{"compound": "a-SiO2 with CH3 bonded to surface Si at 4.1 groups/nm²", "system": "O atom (bonded to C and Al, and to Si of the surface) of intact adsorbed AlMe2(OiPr), coverage 0.69 per nm²", "method": "HSE06 ΔSCF on r²SCAN+rVV10 geometries", "remark": "its lab check passed, but had no case like this; one small patch, and a learned potential made the glass", "O 1s binding energy (referenced to the vacuum level of the adsorbate-free surface, calibrated to one measured line) [eV]": 537.93, "O 1s BE shift from the substrate signal [eV]": 0.65}